{"formula": "orthorhombic La2Pt3InGa4", "sg": "C222", "case": "Cd_{Ga} (site 1 of 3), substituted fraction x = 1/12", "xc": "rMS-RPBEl", "average DOS within approximately ±0.4 eV of the Fermi level [states/eV per atom]": 0.564}
{"formula": "tetragonal CaCoNiSi2", "sg": "I-4m2", "xc": "OFR2", "average DOS within approximately ±0.4 eV of the Fermi level [states/eV per atom]": 0.645}
{"formula": "Sr2AuIn7", "sg": "Cmm2", "case": "Eu substituting for Sr (next to 16 In), 1 in 6", "xc": "PBEsol", "average DOS within approximately ±0.4 eV of the Fermi level [states/eV per atom]": 0.446, "spin polarization ratio near the Fermi energy [%]": 32.14, "net spin magnetization integrated over the cell [Bohr magnetons]": 6.91, "max. atomic spin moment ms [Bohr magnetons]": 6.931}
{"formula": "BaPd4BiP2", "sg": "P4/mmm", "case": "As substituting for Bi, 1 in 4", "xc": "r2SCAN+SOC", "average DOS within approximately ±0.4 eV of the Fermi level [states/eV per atom]": 0.563}
{"formula": "tetragonal ScFe2Al4", "sg": "I4/mmm", "xc": "PBEsol", "average DOS within approximately ±0.4 eV of the Fermi level [states/eV per atom]": 0.616, "spin polarization ratio near the Fermi energy [%]": -5.00, "max. atomic spin moment ms [Bohr magnetons]": 1.577}
{"formula": "monoclinic MgY3Rh8", "sg": "Cm", "xc": "r2SCAN+SOC", "average DOS within approximately ±0.4 eV of the Fermi level [states/eV per atom]": 0.748}
{"formula": "orthorhombic Ba2SrPd", "sg": "Immm", "case": "Cd_{Pd}, x_Cd = 20%", "xc": "PBEsol", "average DOS within approximately ±0.4 eV of the Fermi level [states/eV per atom]": 0.921}
{"formula": "rhombohedral IrPt3Sb8", "sg": "R-3", "xc": "r2SCAN+SOC", "remark": "doubtful", "average DOS within approximately ±0.4 eV of the Fermi level [states/eV per atom]": 0.384}
{"formula": "monoclinic NbMo3S7Se", "sg": "Cm", "case": "v_{S}^{0} (site 2 of 7), 24-atom host supercell", "xc": "r2SCAN+D3(BJ)", "average DOS within approximately ±0.4 eV of the Fermi level [states/eV per atom]": 0.329}
{"formula": "triclinic RhCo3Ag2", "sg": "P1", "xc": "PBEsol", "average DOS within approximately ±0.4 eV of the Fermi level [states/eV per atom]": 0.960, "spin polarization ratio near the Fermi energy [%]": -50.25, "max. atomic spin moment ms [Bohr magnetons]": 1.806}
{"formula": "orthorhombic Ta2WVS8", "sg": "Pmm2", "xc": "r2SCAN+D3(BJ)", "average DOS within approximately ±0.4 eV of the Fermi level [states/eV per atom]": 0.291, "spin polarization ratio near the Fermi energy [%]": -15.65, "max. atomic spin moment ms [Bohr magnetons]": 1.311}
{"formula": "hexagonal Pd6InSb", "sg": "P-6m2", "case": "N_{i}^{0}, 24-atom host supercell", "xc": "HSEsol", "average DOS within approximately ±0.4 eV of the Fermi level [states/eV per atom]": 0.301}
{"formula": "orthorhombic LaIr2GeP", "sg": "Cmme", "case": "Si_{Ge}, substituted fraction x = 1/6", "xc": "N12", "average DOS within approximately ±0.4 eV of the Fermi level [states/eV per atom]": 0.586}
{"formula": "trigonal Ni2CuIn2", "sg": "P-3m1", "xc": "PBEsol", "average DOS within approximately ±0.4 eV of the Fermi level [states/eV per atom]": 0.590}
{"formula": "monoclinic Ta4WC2N3", "sg": "Cm", "case": "v_{Ta}^{0} (next to 3 C and 3 N), 30-atom host supercell", "xc": "r2SCAN+D3(BJ)-ATM", "average DOS within approximately ±0.4 eV of the Fermi level [states/eV per atom]": 0.280}
{"formula": "hexagonal Sc6AgTe2", "sg": "P-62m", "case": "Ag_{Sc}^{0} (4-fold site), 27-atom host supercell", "xc": "HSE06", "average DOS within approximately ±0.4 eV of the Fermi level [states/eV per atom]": 0.685}
{"formula": "SrAu2AgZn2", "sg": "P-3m1", "case": "neutral Sr vacancy, 36-atom cell", "xc": "r2SCAN+D3(BJ)-ATM", "remark": "doubtful", "average DOS within approximately ±0.4 eV of the Fermi level [states/eV per atom]": 0.362}
{"formula": "rhombohedral Sc7CBr12", "sg": "R3", "case": "Bi_{Sc} (6-fold site), x_Bi = 14.3%", "xc": "r2SCAN", "remark": "doubtful: a missing or small moment may come from starting with too little spin, or none", "average DOS within approximately ±0.4 eV of the Fermi level [states/eV per atom]": 0.361}
{"formula": "rhombohedral Y2Rh3Au", "sg": "R-3m", "xc": "r2SCAN+rVV10", "average DOS within approximately ±0.4 eV of the Fermi level [states/eV per atom]": 0.730}
{"formula": "hexagonal NbAu2", "sg": "P6/mmm", "case": "Bi_{Nb}, substituted fraction x = 1/9", "xc": "MVS", "average DOS within approximately ±0.4 eV of the Fermi level [states/eV per atom]": 0.474}
{"formula": "monoclinic Ru5Rh2Al7", "sg": "P2/m", "case": "Zn_{Al} (site 3 of 4), substituted fraction x = 1/14", "xc": "HSE06", "average DOS within approximately ±0.4 eV of the Fermi level [states/eV per atom]": 0.437}
{"formula": "hexagonal Ti4GaC2Se", "sg": "P-6m2", "case": "Zr_{Ti} (site 2 of 2), substituted fraction x = 1/16", "xc": "HSE06", "average DOS within approximately ±0.4 eV of the Fermi level [states/eV per atom]": 0.231}
{"formula": "hexagonal HfRhSn", "sg": "P-62c", "case": "v_{Sn}^{0}, 36-atom host supercell", "xc": "AM05", "average DOS within approximately ±0.4 eV of the Fermi level [states/eV per atom]": 0.463}
{"formula": "Al2PAs", "sg": "C2/m", "case": "neutral Al vacancy (next to 2 Al, 2 As and 4 P), 32-atom cell", "xc": "OFR2", "remark": "doubtful", "average DOS within approximately ±0.4 eV of the Fermi level [states/eV per atom]": 0.341}
{"formula": "niobium gallium carbide MAX phase", "case": "Fe_{Ga}, x_Fe = 12.5%", "xc": "HSE06", "average DOS within approximately ±0.4 eV of the Fermi level [states/eV per atom]": 0.311, "spin polarization ratio near the Fermi energy [%]": 3.07, "max. atomic spin moment ms [Bohr magnetons]": 3.343}
{"formula": "tetragonal MgSc4Ag5", "sg": "P4/mmm", "case": "Mg_{Sc}^{0} (site 2 of 2), 40-atom host supercell", "xc": "PBEsol", "average DOS within approximately ±0.4 eV of the Fermi level [states/eV per atom]": 0.819}
{"formula": "α-Ti", "sg": "P63/mmc", "case": "Fe substituting for Ti, 1 in 36", "xc": "PBEsol", "average DOS within approximately ±0.4 eV of the Fermi level [states/eV per atom]": 1.329, "spin polarization ratio near the Fermi energy [%]": -0.78, "net spin magnetization integrated over the cell [Bohr magnetons]": 3.317, "max. atomic spin moment ms [Bohr magnetons]": 2.296}
{"formula": "cubic MgLa4Co", "sg": "F-43m", "case": "Ir_{Co}, substituted fraction x = 1/4", "xc": "HSE06", "average DOS within approximately ±0.4 eV of the Fermi level [states/eV per atom]": 0.780}
{"formula": "Nb6WRh", "sg": "Pm-3", "xc": "r2SCAN", "average DOS within approximately ±0.4 eV of the Fermi level [states/eV per atom]": 0.942}
{"formula": "B20 nickel monosilicide", "case": "Ga_{Si}, x_Ga = 12.5%", "xc": "r2SCAN", "average DOS within approximately ±0.4 eV of the Fermi level [states/eV per atom]": 0.298}
{"formula": "Mg2Ni3B", "sg": "R-3m", "case": "neutral Ni vacancy, 24-atom cell", "xc": "LDA", "average DOS within approximately ±0.4 eV of the Fermi level [states/eV per atom]": 0.520}
{"formula": "monoclinic Mg2Ga2Al3", "sg": "C2/m", "xc": "MS-PBEl", "average DOS within approximately ±0.4 eV of the Fermi level [states/eV per atom]": 0.306}